Computed values

Calculations on As on the Hg site in cinnabar (HgS) (16.7% As doping) with HSE06 (remark: doubtful) yield a computed maximum gap around the Fermi energy of 0.935 eV. Experimentally, undoped HgS (red HgS, P3121) has a band gap of 2.1 eV.

Calculations on TbPtSb (F-43m) with GGA-PBEsol yield a V/N of 23.3 Å³ per atom.